Hf2ZrSiC4 in P3m1, P3m1 order with 40% unlike pairs by DFT-r2SCAN => energy relative to the P3m1 ordering with 20% unlike pairs 2.167 meV atom⁻¹